Crystal  Symmetry  System  Theory  Remark  Result
intermetallic TiZn2Ga  P4/mmm, No. 123  lattice parameters set to VZn2Ga values  hybrid DFT (HSE06)  without LO-TO splitting  highest optical phonon frequency at Γ 314 cm⁻¹
ordered Mg3In0.5Al0.5  P4/mmm, No. 123  -  DFT (PBEsol)  -  computed band gap Eg 0.00 eV
Zr3Ti6CN2  C2/m, No. 12  (001) biaxial strain, ε = +0.8%  PET-MAD-S 1.6 (machine-learned potential)  -  wavenumber of the lowest-lying optical phonon at the Brillouin zone centre (negative if imaginary) 132.5 cm⁻¹
ScCoSi (scandium cobalt silicide)  P4/nmm, No. 129  -  WC  -  computed band gap Eg 0.00 eV
ordered Hf1.5Zr0.5Rh  P4mm, No. 99  -  mBEEF  -  density of states within about 0.4 eV of the Fermi energy 0.716 states/eV per atom
MgAg2SiSe4  I-4, No. 82  lattice parameters set to MgAg2SiS4 values  hybrid DFT (HSE06)  -  computed band gap Eg 2.70 eV
AuIrSe2  R-3m  -  PET-OMat-S (machine-learned potential)  -  B0 92 GPa
Cs2Ga2As2O  C2/m  -  PBEsol+D3  -  E_form -0.88 eV/atom
MoVN (molybdenum vanadium nitride)  P3m1, No. 156  -  r2SCAN+SOC  -  cell volume per atom 11.4 Å^3/atom
intermetallic BaAgZn2Ga  Imm2, No. 44  under 1 GPa pressure  PET-OMAD-S (machine-learned potential)  -  wavenumber of the lowest-lying optical phonon at the Brillouin zone centre (negative if imaginary) 45.92 cm⁻¹
ordered Mg0.5Cd0.25Zn0.25Se  P-4m2, No. 115  -  DFT (r2SCAN)  -  E_form -1.12 eV/atom
intermetallic Hf3In2Al  P4/mmm, No. 123  -  HSEsol  -  density of states within about 0.2 eV of the Fermi energy 0.529 states/eV per atom